Simulation summary

Formula & Case & Method & Remark & Total electron-impact ionization cross section at 100 eV [Å²] & Total electron-impact ionization cross section at 200 eV [Å²] & Total electron-impact ionization cross section at 500 eV [Å²] & Total electron-impact ionization cross section at 1000 eV [Å²] \\
\hline
gaseous Sc(NCO)3 & name: tris(isocyanato)scandium & binary-encounter-Bethe (BEB) theory on Hartree-Fock orbitals with an ωB97M-V threshold & not checked against measurements; Hartree-Fock's electronic state may differ from DFT's & 14.7 & 12.6 & 7.90 & 4.92 \\
gaseous Ga(NCO)3 & name: tris(isocyanato)gallium & binary-encounter-Bethe (BEB) theory on Hartree-Fock orbitals with an ωB97M-V threshold & not checked against measurements & 13.8 & 12.1 & 7.77 & 4.93 \\
gaseous Se(CF3)2 & name: bis(trifluoromethyl)selenium & binary-encounter-Bethe (BEB) theory on Hartree-Fock orbitals with an ωB97M-V threshold & not checked against measurements & 11.2 & 10.2 & 6.69 & 4.26 \\
gaseous RhH2F & name: fluorodihydridorhodium & binary-encounter-Bethe (BEB) theory on Hartree-Fock orbitals with an ωB97M-V threshold & not checked against measurements; Hartree-Fock's electronic state may differ from DFT's; a species has a lower, rearranged form & 7.01 & 6.04 & 3.82 & 2.39 \\
gaseous SnF2(OH) & name: difluoro(hydroxo)tin & binary-encounter-Bethe (BEB) theory on Hartree-Fock orbitals with an ωB97M-V threshold & not checked against measurements & 6.54 & 5.75 & 3.68 & 2.31 \\
gaseous TiCl3Br & name: bromotrichlorotitanium & binary-encounter-Bethe (BEB) theory on Hartree-Fock orbitals with an ωB97M-V threshold & not checked against measurements; Hartree-Fock's electronic state may differ from DFT's & 14.8 & 11.6 & 6.69 & 4.03 \\
gaseous AlCl2(OiPr) & name: dichloro(isopropoxo)aluminium & binary-encounter-Bethe (BEB) theory on Hartree-Fock orbitals with an ωB97M-V threshold & not checked against measurements & 16.9 & 13.4 & 7.87 & 4.76 \\
gaseous NO2 & name: nitrogen dioxide & binary-encounter-Bethe (BEB) theory on Hartree-Fock orbitals with an ωB97M-V threshold & not checked against measurements & 3.95 & 3.54 & 2.29 & 1.44 \\
gaseous MoCl5(SH) & name: pentachloro(sulfanyl)molybdenum & binary-encounter-Bethe (BEB) theory on Hartree-Fock orbitals with an ωB97M-V threshold & not checked against measurements; Hartree-Fock's electronic state may differ from DFT's & 21.5 & 16.8 & 9.73 & 5.86 \\
gaseous MeOH & name: methanol & binary-encounter-Bethe (BEB) theory on Hartree-Fock orbitals with an ωB97M-V threshold & not checked against measurements & 4.77 & 3.97 & 2.41 & 1.48 \\
gaseous MoF5 & name: molybdenum pentafluoride & binary-encounter-Bethe (BEB) theory on Hartree-Fock orbitals with an ωB97M-V threshold & not checked against measurements; Hartree-Fock's electronic state may differ from DFT's & 7.73 & 7.43 & 5.08 & 3.28 \\
gaseous ZrCl4(PH3) & name: tetrachloro(phosphine)zirconium & binary-encounter-Bethe (BEB) theory on Hartree-Fock orbitals with an ωB97M-V threshold & not checked against measurements; Hartree-Fock's electronic state may differ from DFT's & 19.1 & 14.8 & 8.52 & 5.12 \\
gaseous TiClBr3 & name: tribromochlorotitanium & binary-encounter-Bethe (BEB) theory on Hartree-Fock orbitals with an ωB97M-V threshold & not checked against measurements; Hartree-Fock's electronic state may differ from DFT's & 16.0 & 12.3 & 7.04 & 4.22 \\
gaseous ZrF4(py) & name: tetrafluoro(pyridine)zirconium & binary-encounter-Bethe (BEB) theory on Hartree-Fock orbitals with an ωB97M-V threshold & not checked against measurements; Hartree-Fock's electronic state may differ from DFT's & 17.3 & 15.1 & 9.59 & 6.00 \\
gaseous SiH3O & name: siloxy radical & binary-encounter-Bethe (BEB) theory on Hartree-Fock orbitals with an ωB97M-V threshold & not checked against measurements & 5.03 & 4.03 & 2.38 & 1.45 \\
gaseous CH2CHO & name: vinoxy radical & binary-encounter-Bethe (BEB) theory on Hartree-Fock orbitals with an ωB97M-V threshold & not checked against measurements & 5.63 & 4.68 & 2.85 & 1.75 \\
gaseous PtOBr2 & name: dibromooxoplatinum & binary-encounter-Bethe (BEB) theory on Hartree-Fock orbitals with an ωB97M-V threshold & not checked against measurements; its ionization threshold is unsure; Hartree-Fock's electronic state may differ from DFT's; a ground state's spin is unsure & 12.8 & 10.2 & 6.05 & 3.68 \\
gaseous HfCl3(OCH2CF3) & name: trichloro(2,2,2-trifluoroethoxo)hafnium & binary-encounter-Bethe (BEB) theory on Hartree-Fock orbitals with an ωB97M-V threshold & not checked against measurements; Hartree-Fock's electronic state may differ from DFT's & 18.9 & 15.9 & 9.81 & 6.07 \\
gaseous TaO2Cl & name: chlorodioxotantalum & binary-encounter-Bethe (BEB) theory on Hartree-Fock orbitals with an ωB97M-V threshold & not checked against measurements; Hartree-Fock's electronic state may differ from DFT's & 9.49 & 7.91 & 4.83 & 2.97 \\
gaseous AuCl(PF3) & name: chloro(trifluorophosphine)gold & binary-encounter-Bethe (BEB) theory on Hartree-Fock orbitals with an ωB97M-V threshold & not checked against measurements; Hartree-Fock's electronic state may differ from DFT's & 13.1 & 11.1 & 6.98 & 4.35 \\